Na2K3RbAs2 in P3m1, trigonal, V(Na) (q = 0) (site 1 of 2), supercell of 32 atoms | r2SCAN meta-GGA | average outward displacement of the defect's nearest neighbors 0.156 Å | largest displacement of a host atom 0.275 Å
Ni4Pt4Cu in I4/mmm | r2SCAN meta-GGA | volume per atom 13.1 Å³ per atom
(101) Al5Pd4Co surface in P4/mmm, tetragonal, 5.8 Å thick | HSE12s | magnetization M 0.15 μ_B/atom
(11-20) Ge4S2SeTe surface in R3m, rhombohedral, 3.9 Å thick | r2SCAN meta-GGA | calculated smallest valence-to-conduction band gap at the same k-point 1.289 eV
In2Sc6O in Fm-3m, cubic, Pb(In), 1 out of 8 | vdW-DF3-opt1 | density of states within about 0.4 eV of the Fermi energy 1.077 states/eV per atom
In8YLa2Ca in R3m, rhombohedral | MACE-MPA-0 (machine-learned potential) | frequency of the highest optical mode at Γ in the computed cell 180.2 cm^-1 | mixing enthalpy with respect to R3m CaY3In8 and R3m CaLa3In8 2.849 meV per atom
(10-10) La2AsBi surface in R-3m, rhombohedral, 7.7 Å thick | PET-OMat-S (machine-learned potential) | surface energy 0.93 J/m²
(110) inverse Heusler GaCoMn2 surface in F-43m, cubic, 8.0 Å thick | DFT (PBEsol) (remark: doubtful) | surface energy 2.69 J/m²
Na5PO4Te in P4/nmm, tetragonal | HISS (remark: doubtful) | hole effective mass (harmonic mean over directions) 1.537 m₀
VTiC2 in P6_3/mmc, hexagonal | HSE06 hybrid DFT | calculated bandgap energy 0.00 eV
Ga2SeS, Bi(Se) in a sheet, 1 out of 8 | MS0 (remark: doubtful: it includes the strain energy of another functional's geometry) | energy of substitution 2.73 eV
CrV2Nb in C2/m, monoclinic | PET-OMat-S (machine-learned potential) | θ_D from elastic constants 298.9 K
NiTi4Ge3 in I4/mcm, tetragonal | DFT (PBEsol) | density of states within about 0.4 eV of the Fermi energy 0.975 states/eV per atom | spin polarisation near the Fermi level -0.43 % | modulus of rigidity (Hill average) 62.78 GPa | VRH-averaged elastic modulus E 165.6 GPa | elastic constant C11 279.6 GPa | elastic constant C12 112.8 GPa
CoMnGe in P6_3/mmc, hexagonal | r2SCAN meta-GGA | magnetization M 1.45 μ_B/atom [experiment: saturation moment per atom = 0.92 μB (Ni2In type, approximate)]
AlB2-type TiB2 in P6/mmm, Pb substituting for Ti, 12.5% Pb | DFT (PBEsol) | density of states within about 0.4 eV of the Fermi energy 0.233 states/eV per atom
(10-10) Cu3LaGe2 surface in P6_3/mmc, hexagonal, 10.6 Å thick | HSE06 hybrid DFT | density of states within about 0.2 eV of the Fermi energy 0.415 states/eV per atom